* monoclinic HfO2 [P21/c], Nb on Hf's site, charge 0, spin 1/2, about C1 symmetry: DFT-HSE06 sum of Hf atomic spin populations 0.03 electrons, sum of Nb atomic spin populations 0.78 electrons, sum of O atomic spin populations 0.19 electrons
* HfZrO4 [#7], titanium dopant on a hafnium site paired with a magnesium dopant on a hafnium site, polar orthorhombic phase, alternating Hf/Zr (001) layers, charge state -1, S = 1/2, approximately C1 symmetry: PBEsol on HSE06 geometries (remark: this charge is never the stable one) sum of Hf atomic spin populations -0.01 electrons, sum of Mg atomic spin populations 0.00 electrons, sum of O atomic spin populations 1.03 electrons, sum of Ti atomic spin populations 0.00 electrons, sum of Zr atomic spin populations -0.02 electrons